Q: What does r2SCAN give for Ni$_4$CoBa$_2$Ge$_4$ in C2/m, monoclinic (remark: the magnetic order is undecided)?
A: The maximum local magnetic moment is 1.69 μB, the J$_s$ is 0.09 T, the absolute spin polarisation at the Fermi level is 9 % and the min(E$_{non}$-FM) − E$_{FM}$ is -1.6 meV per magnetic atom.

Q: What does r2SCAN+rVV10 give for MnCuP$_2$Se$_6$ in P1, triclinic?
A: The maximum local magnetic moment is 4.25 μB, the J$_s$ is 0.21 T, the absolute spin polarisation at the Fermi level is 100 % and the min(E$_{non}$-FM) − E$_{FM}$ is 7 meV per magnetic atom.

Q: What does r2SCAN give for FeLiK$_2$O$_3$ in Cmme, orthorhombic?
A: The maximum local magnetic moment is 3.50 μB, the J$_s$ is 0.00 T and the min(E$_{non}$-FM) − E$_{FM}$ is -257 meV per magnetic atom.

Q: What does r2SCAN+U give for MnF$_6$ in P$\bar{1}$, triclinic?
A: The maximum local magnetic moment is 1.40 μB, the J$_s$ is 0.14 T and the min(E$_{non}$-FM) − E$_{FM}$ is 11 meV per magnetic atom.

Q: What does r2SCAN+U give for V$_9$Sc$_7$O$_{24}$ in P1, triclinic (remark: the magnetic order is undecided)?
A: The maximum local magnetic moment is 1.57 μB, the J$_s$ is 0.47 T and the min(E$_{non}$-FM) − E$_{FM}$ is 0.0 meV per magnetic atom.

Task: estimate the r2SCAN result for Fe5Al4 in I4/mmm.
Answer: maximum local magnetic moment 2.82 μB, J$_s$ 1.25 T, absolute spin polarisation at the Fermi level 40 % and min(E$_{non}$-FM) − E$_{FM}$ 119 meV per magnetic atom

Q: What does r2SCAN give for Zn$_2$La$_3$Ge$_2$ in Immm, orthorhombic?
A: The maximum local magnetic moment is 0.23 μB, the J$_s$ is 0.00 T, the absolute spin polarisation at the Fermi level is 0.00 % and the min(E$_{non}$-FM) − E$_{FM}$ is -10 meV per magnetic atom.

Q: What does r2SCAN give for V2SnC MAX phase in P63/mmc (remark: the magnetic order is undecided)?
A: The maximum local magnetic moment is 0.31 μB, the J$_s$ is 0.00 T, the absolute spin polarisation at the Fermi level is 0.00 % and the min(E$_{non}$-FM) − E$_{FM}$ is -1 meV per magnetic atom.